## Sn2IrLa5 (space group #55)
r2SCAN meta-GGA results
worst-axis ρ0λ: 50.6 ×10⁻¹⁶ Ω m²

## Zr4Mg3 (space group #176)
r2SCAN meta-GGA results
worst-axis ρ0λ: 41.0 ×10⁻¹⁶ Ω m²